DFT results

Calculations on C substituting for N at the Σ5 (210)[001] symmetric tilt grain boundary in rock-salt TiN (substituting on the most open N site, one solute atom per 0.80 nm²) with r2SCAN (remark: not checked against measurements) yield an impurity segregation energy with respect to a substitutional lattice site in bulk TiN (negative if bound) of 0.19 eV.